Q: What does MS2 give for Al2 As5 In4 P1 (space group #1) (remark: doubtful: it includes the strain energy of another functional's geometry)?
A: The energy relative to the composition-weighted average of In6As5P and Al6As5P in their Cm forms is 3.673 meV atom⁻¹.

Q: What does AM05 give for the (010) surface of NbMo intermetallic (space group #65) (6.9 Å slab)?
A: The DOS near EF (about ±0.2 eV) is 1.130 states/eV per atom.

Task: estimate the PBE result for a neutral vacancy on the Al sublattice in aluminium trifluoride (AlF3) (space group #221) (32-atom supercell).
Answer: average outward displacement of the defect's nearest neighbors 0.022 angstrom and maximum host-atom displacement 0.022 angstrom

Task: estimate the PBE0 result for tetragonal lead(II) titanate.
Answer: computed largest Eg near the Fermi energy 3.594 eV and computed energy gap between occupied and unoccupied states 3.594 eV

Task: estimate the PBEsol result for the (11-20) surface of Al2 C1 S1 (space group #160) (10.4 Å slab).
Answer: electron affinity χ 3.93 eV

Q: What does PBE give for the (111) surface of indium metal (In) (space group #229) (14.3 Å slab)?
A: The work function is 3.95 eV.
In experiments on In (I4/mmm), the work function is 4.1 eV.

Task: estimate the SCAN result for B20 PtAl (remark: doubtful).
Answer: DOS near EF (about ±0.4 eV) 0.154 states/eV per atom

Task: estimate the r2SCAN result for indium aluminum gallium nitride (In3Al2GaN6) (space group #8).
Answer: hole effective mass (harmonic mean over directions) 0.478 m_e

Q: What does rSCAN give for the (010) surface of Ge1 Si3 W2 (space group #38) (9.2 Å slab) (remark: doubtful: it includes the strain energy of another functional's geometry)?
A: The surface energy σ is 2.19 J m⁻².

Q: What does PBEsol give for Se1 Te4 Zn5 (space group #160)?
A: The lattice parameter a is 4.235 angstrom and the c lattice constant is 51.74 angstrom.

Q: What does HSE06@PBE give for Ca2 Ge1 Si1 Sr2 (space group #31)?
A: The computed minimum vertical band gap is 0.855 eV.

Task: estimate the PBE result for a Si dopant on an Al site in Hf2CuAl3 intermetallic (space group #166) (1 of 12 replaced).
Answer: lattice parameter a 5.255 angstrom, c lattice constant 12.42 angstrom, average distance from the dopant site to its 6 nearest neighbors 2.601 angstrom and change in average atomic volume -1.035 %